Computed values

We ran r2SCAN+rVV10 on the reaction Nb-O + HBr → Nb-Br + H-O of one molecule with one Nb-O bond in Nb$_2$O$_5$ in non-crystalline form (at one 1.94 Å bond picked as typical, with the attacked Nb bonded to 7 O, and the leaving O to 2 Nb at an angle of 166° to the bond, with the molecule beside it, before it reacts) (remark: a learned potential made the glass) and found that its net charge on the attacked Nb by Bader partitioning is 2.80 e, its Bader charge on the leaving O atom is -1.09 e, its QTAIM charge of the molecule's Br atom is -0.11 e and its Bader effective charge of the H atom that undergoes transfer is 0.23 e.